Computed values

Formula; Case; Method; d_min(Sb–N), q = +2 [Å]; Sb displacement from the ideal lattice site, charge state +2 [Å]; d_min(Sb–N), q = +1 [Å]; Sb displacement from the ideal lattice site, charge state +1 [Å]; d_min(Sb–N), q = 0 [Å]; Sb displacement from the ideal lattice site, charge state 0 [Å]
c-BN; substitutional Sb on the B site (SbB); HSE; 1.85; 0.01; 1.89; 0.17; 1.91; 0.29